| crystal | space group | system | theory | remark | result |
|---|---|---|---|---|---|
| Pt on Mo's site in free-standing monolayer 2H-MoTe2 | - | - | rev-vdW-DF2 | its spin or shape changed in this method; such values missed their lab check | charge-state transition level (0/1−) referenced to the VBM 0.72 eV; charge-state transition level (0/1−) under the CBM 0.39 eV; position of the 0/-1 defect transition level relative to E<sub>vac</sub> -4.36 eV; charge-state transition level (1−/2−) referenced to the VBM 1.35 eV; charge-state transition level (1−/2−) under the CBM -0.24 eV; position of the -1/-2 defect transition level relative to E<sub>vac</sub> -3.73 eV |
| amorphous indium-zinc oxide (1:1 In:Zn) | - | O atom (bonded to 2 In and 1 Zn at 1.87 to 2.13 Å), no defects, quench #4 | HSE06 on r2SCAN geometries | such values missed their lab check; a learned potential made the glass | ¹⁷O C_Q 3.33 MHz |
| C | Fd-3m | N interstitial, q = -1, defect density 1×10²⁰ cm⁻³, without phonon-carrier scattering | HSE06 (partly with r2SCAN force constants) + T-matrix and Boltzmann transport | the same calculation in r2SCAN missed its lab check on dopants that give free carriers; from a small supercell, whose images affect the defect strongly | average inverse relaxation time for phonon-defect scattering at 4 THz (force-constant change ΔK only) 0.085 ns⁻¹; average inverse relaxation time for phonon-defect scattering at 6 THz (force-constant change ΔK only) 0.49 ns⁻¹; average inverse relaxation time for phonon-defect scattering at 8 THz (force-constant change ΔK only) 2.1 ns⁻¹; average inverse relaxation time for phonon-defect scattering at 12 THz (force-constant change ΔK only) 15 ns⁻¹; average inverse relaxation time for phonon-defect scattering at 16 THz (force-constant change ΔK only) 71 ns⁻¹; average inverse relaxation time for phonon-defect scattering at 24 THz (force-constant change ΔK only) 79 ns⁻¹ |
| Ti | P6<sub>3</sub>/mmc | N hopping between interstitial positions, ∥ [001] (fastest axis), P_N<sub>2</sub> = 1 bar, hypothetical dilute solid solution with no compound formed | r2SCAN+rVV10 + harmonic transition-state theory on rescaled r2SCAN geometries and vibrations | the same calculation in r2SCAN missed its lab check on diffusivities; beyond the dilute limit, so only a formal value | base-10 logarithm of the permeability in atoms per meter per second at 100 °C 43.6; base-10 logarithm of the permeability in atoms per meter per second at 400 °C 32.3; base-10 logarithm of the permeability in atoms per meter per second at 800 °C 27.2 |
| wurtzite GaN doped with 16.7% Gd on the cation sites | - | ε = 0% (biaxial), (0001) film, Ga<sub>40</sub>Gd<sub>8</sub>N<sub>48</sub> SQS supercell, collective wurtzite-to-wurtzite inversion via the layered-hexagonal geometry | r2SCAN+rVV10 | 4f levels left out | volume per cation site at the transition state 24.41 Å³; ratio of lattice constants c/a at the transition state 1.583; calculated E<sub>g</sub> (at the transition state) 2.04 eV |
| Al | Fm-3m | sulfur replacing aluminum at the pure edge (1/2)⟨110⟩ dislocation, slip vector 1/2⟨110⟩ on (111), line sense along ⟨112⟩, one defect per 9.8 Å of dislocation length | PBEsol | the same calculation in r2SCAN missed its lab check | binding energy to the dislocation (positive = attractive) 0.64 eV |
| dissociation of adsorbed CH<sub>2</sub>CH<sub>2</sub>CHC into adsorbed CHCH<sub>2</sub>CHC and H on Ir(211) | - | - | harmonic transition-state theory on RPBE//rev-vdW-DF2 | - | decadic logarithm of the forward rate coefficient in s⁻¹ at 200 °C 10.3; decadic logarithm of the forward rate coefficient in s⁻¹ at 300 °C 10.8; decadic logarithm of the forward rate coefficient in s⁻¹ at 400 °C 11.1; base-10 logarithm of the per-site reverse rate constant in s⁻¹ at 300 °C and unit coverages 7.7 |
| Ti-substituted wurtzite GaN (cation-site fraction 12.5%) with compensating cation vacancies (cation-site fraction 4.17%) | - | zero pressure, one Ga<sub>40</sub>Ti<sub>6</sub>N<sub>48</sub> SQS | r2SCAN+rVV10 | not checked against measurements | electromechanical coupling factor kt² 2.9 % |
| substitutionally doped 2H-MoSe<sub>2</sub> (P63/mmc, Re on Mo, site fraction 12.5%, N_Re = 2.0×10²¹ cm⁻³) | - | layered crystal in bulk form, neutral dopant superlattice, r2SCAN+rVV10 cell parameters of the undoped host, SOC excluded | TASK on r2SCAN+rVV10 geometries | the same calculation in HSE06 missed its lab check; the band is ill-defined at some k-points; the sampled k-points may miss some valleys | optical effective mass of electrons m*<sub>opt</sub> 0.867 m_0; plasma energy E<sub>p</sub> without background dielectric screening 1.79 eV |
| the gas-phase ion-pair formation e⁻ + ZrCp(OH)3 → ZrCp(OH)2⁺ + OH⁻ + e⁻ | - | - | ωB97M-V//ωB97X-D3(BJ) | not checked against measurements | thermodynamic threshold energy at 0 K 9.24 eV |
| zinc blende GaN doped with 33.3% Lu on the cation sites | - | zero pressure, one Ga<sub>32</sub>Lu<sub>16</sub>N<sub>48</sub> SQS | PBEsol | the same calculation in HSE06 missed its lab check | calculated E<sub>g</sub> (counting any defect levels) 1.93 eV |
| β-Si<sub>3</sub>N<sub>4</sub>(0001) terminated with 6.0 NH<sub>2</sub> and 6.0 NH groups per nm² | - | reaction N-H* + N-SiH(NMe2)2* → (N)2SiH(NMe2)* + HNMe2 (later ligand exchange; following N-H* + SiH(NMe2)3 → N-SiH(NMe2)2* + HNMe2; the grafted Si is bonded to one NH of the surface), 1.50 nm² slab cell | r2SCAN+rVV10 | may be largely strain | ZPE correction to the reaction energy, with separated products as the final state -0.04 eV |
| host-network oxygen near the interface of a-InGaZnO<sub>4</sub> covered by a-SiO<sub>2</sub> | - | 6.4 Å into the amorphous InGaZnO4 from interface 1, total charge +1, reaction: O-H → H on another O, sought towards the channel's middle | r2SCAN | one path at one site in one model; the start is hardly a minimum; only H's modes are counted; not checked against measurements | ΔZPE of the forward barrier for H -0.108 eV; ZPE(TS) − ZPE(initial state), D isotope -0.077 eV; ΔZPE of the reverse barrier with hydrogen -0.143 eV; ΔZPE‡_rev (D) -0.101 eV; ZPE correction to the reaction energy (H) 0.034 eV; ΔZPE of reaction for D 0.024 eV |
| thermal ALD process for WSi<sub>2</sub> with WCl<sub>5</sub> as the first precursor and SiH<sub>2</sub>I<sub>2</sub> as the second reactant on Si-terminated tetragonal WSi<sub>2</sub>(112) | - | doses: 10 Pa for 2 s then 100 Pa for 10 s, with 5 s purges | a mean-field microkinetic model on r2SCAN+rVV10//rev-vdW-DF2 (worse than guessing on published processes) | this model missed its lab check; some by-products' volatility is assumed; saturation is unsure, as dense layers rebuild the surface; no growth of WSi2, with solid WCl2 favoured; that may be false, as this functional puts deposition too far uphill; not yet steady | net growth per cycle of silicon at a deposition temperature of 100 °C -0.016 atoms/nm²; net growth per cycle of tungsten at a deposition temperature of 100 °C 0.00 atoms/nm² |
| reaction H2* → 2 H* on Al/Sc-terminated Al3Sc(111) precovered with 13.8 Al per nm² | - | simulation cell of 1.16 nm² in the surface plane | harmonic transition-state theory on r2SCAN+rVV10//rev-vdW-DF2 | the same calculation in rev-vdW-DF2 missed its lab check on clean surfaces' barriers; only an estimate, as no saddle converged | decadic logarithm of the forward rate coefficient in s⁻¹ at 200 °C 3.3; decadic logarithm of the forward rate coefficient in s⁻¹ at 300 °C 4.4; decadic logarithm of the forward rate coefficient in s⁻¹ at 400 °C 5.1; base-10 logarithm of the per-site reverse rate constant in s⁻¹ at 300 °C and unit coverages 7.8; log10 of the reaction probability per incident gas molecule at 300 °C -6.7 |
| ZnInGaO<sub>4</sub> | R3m | Na replacing In | DD-RSH-CAM | a further charge may be stable | maximum stable charge state, q<sub>max</sub> 0.00 e; q<sub>min</sub> (lowest stable charge state) -2 e |